DFT results

GeSi$_{2}$O$_{6}$ (C2), (100) in-plane biaxial strain of +1%; GGA-PBE (remark: doubtful); average nearest-neighbor distance: 1.657 Å; longest O bond length in the first coordination shell: 1.770 Å
SnSiO4 (F-43m); GGA-PBE; m$_{e}$*: 0.46 m_e
fluorite-type PtSn$_{2}$ (Fm$\bar{3}$m); r²SCAN; D(E) averaged from about 0.2 eV below to about 0.2 eV above E$_{F}$: 0.314 states/eV per atom; average v$_{F}$: 9.350 10⁵ m/s; Voigt–Reuss–Hill shear modulus: 28.84 GPa; Young's modulus (Voigt–Reuss–Hill average): 79.40 GPa; elastic constant C$_{11}$: 152.8 GPa; elastic constant C$_{12}$: 84.21 GPa
ScIn$_{2}$GaO$_{6}$ (R3), (0001) in-plane biaxial strain of -2.4%; r2SCAN+D3(BJ); calculated band-gap energy: 3.3 eV
MnCu5 (P2/m), +2.25% uniaxial strain along [001]; GGA-PBE; net magnetization: 0.6 μB per atom
YScO3 (P3m1), at 4.5 GPa; MACE-MPA-0 (machine-learned potential); atomic volume: 12 Å³/atom
Ag2InGaS4 (I-4); r²SCAN; elastic constant C$_{33}$: 74.21 GPa; elastic constant C$_{44}$: 22.24 GPa; ν$_{VRH}$: 0.375; polycrystalline longitudinal sound velocity: 4.262 km s⁻¹; v$_{t}$ (polycrystal): 1.905 km s⁻¹; Debye temperature (elastic): 224.9 K
Na$_{2}$Mg$_{5}$Sn$_{3}$ (I4/mmm); GGA-PBEsol; crystal density: 3.415 g/cm^3; average nearest-neighbor distance: 2.990 Å; unit-cell parameter a: 4.656 Å; length of lattice vector c: 23.49 Å; average nearest-neighbor distance at the 9-coordinate Na site: 3.473 Å
MgMn$_{6}$Ga$_{3}$As$_{3}$ (P$\bar{6}$m2), (0001) in-plane biaxial strain of +0.8%; PET-OMat-S (machine-learned potential); atomic volume: 15 Å³/atom
In2Ga4Se3S3, sheet, +6% uniaxial strain along a shortest lattice vector; GGA-PBE (remark: doubtful); valence band maximum below the vacuum level: 5.9 eV
ordered AlP$_{0.5}$As$_{0.5}$ (Cm), +1% uniaxial strain parallel to [100]; GGA-PBEsol; atomic volume: 22 Å³/atom
Ru2CoNiAl4 (R-3m), +3.6% uniaxial strain along [0001], other dimensions held; GGA-PBE; average nearest-neighbor distance: 2.543 Å; shortest Co–neighbor distance in the first coordination shell: 2.540 Å; longest Co bond length in the first coordination shell: 2.613 Å
CN5Nb7W (No. 38); SevenNet-l3i5 (machine-learned potential); lowest ω$_{opt}$(Γ) (< 0 if imaginary): 74.74 cm-1
Nb2Se5 (I4/mmm); SevenNet-l3i5 (machine-learned potential); atomic volume: 43 Å³/atom
diamond (carbon), (001) in-plane biaxial strain of -2%; CHGNet 0.3.0 (machine-learned potential); strain energy: 8.417 meV per atom; average in-plane stress (tensile positive): -12.33 GPa
Pb$_{3}$Hg$_{2}$Te$_{5}$ (C2/m), (100) in-plane biaxial strain of +2.4%; r²SCAN; D(E) averaged from about 0.2 eV below to about 0.2 eV above E$_{F}$: 0.239 states/eV per atom